[r2SCAN+rVV10] monoclinic Rb₂ThAs₂O₈(110) in P2₁/c, No. 14: surface formation energy = 0.55 J m⁻²